Calculations on O6 Ta1 Tl1 W1 (space group Ima2) with a switching path (energies and Berry phases in r2SCAN) yield a theoretical polarization switching field of 6.2 MV/cm.